First-principles data

Within r²SCAN, Nb6Mo5Ru [Immm] is found to have a N(E$_F$) of 0.55 per eV per atom.
Ba$_{10}$NbNiO$_{30}$Ti$_8$ [I4/mmm] was studied in r²SCAN+U, where its N(E$_F$) equals 0.11 per eV per atom.
Within r²SCAN, BaCu$_4$Sn$_2$ [I4/mcm] is found to have a N(E$_F$) of 0.33 per eV per atom.
Within r²SCAN, BRhTa [Cmcm] is found to have a N(E$_F$) of 0.62 per eV per atom.
Cs$_3$Np$_2$PaSe$_6$ [C2/m] was studied in r²SCAN+rVV10, where its N(E$_F$) equals 0.46 per eV per atom.
Mn$_3$Si$_2$Y [C2/m] was studied in r²SCAN, where its N(E$_F$) equals 0.68 per eV per atom.
Al$_{13}$V [C2/m] was studied in r²SCAN, where its N(E$_F$) equals 0.38 per eV per atom.
Within r²SCAN, Ir$_6$TiW [P$\bar{6}$m2] is found to have a N(E$_F$) of 0.36 per eV per atom.